{"formula": "Na3PaU2N6", "sg": "C2/m, no. 12", "xc": "r2SCAN shifted to the HSE06 gap", "long-wavelength limit of the optical refractive index n∞": 2.36, "ε∞": 5.56, "refractive index at 589 nm": 2.45, "birefringence Δn at long wavelengths": 0.409, "Δn at 589 nm": 0.457, "reciprocal dispersive power": 17}
{"formula": "Sr2ZnBiP", "sg": "P21/m, no. 11", "xc": "r2SCAN shifted to the HSE06 gap + spin-orbit coupling", "long-wavelength limit of the optical refractive index n∞": 3.28, "ε∞": 10.8, "refractive index at 589 nm": 3.54, "birefringence Δn at long wavelengths": 0.832, "Δn at 589 nm": 0.553, "direct optical absorption onset E_onset at 1 μm⁻¹ [eV]": 0.95}
{"formula": "Na3NdEr2Se6", "sg": "C2/m", "xc": "r2SCAN+rVV10 shifted to the HSE06 gap", "long-wavelength limit of the optical refractive index n∞": 2.37, "ε∞": 5.62, "refractive index at 589 nm": 2.53, "birefringence Δn at long wavelengths": 0.135, "Δn at 589 nm": 0.184, "reciprocal dispersive power": 11}
{"formula": "Li2CeTmSe4", "sg": "P2/m, no. 10", "xc": "r2SCAN shifted to the HSE06 gap", "long-wavelength limit of the optical refractive index n∞": 2.28, "ε∞": 5.21, "refractive index at 589 nm": 2.38, "birefringence Δn at long wavelengths": 0.096, "Δn at 589 nm": 0.118, "direct optical absorption onset E_onset at 1 μm⁻¹ [eV]": 2.65}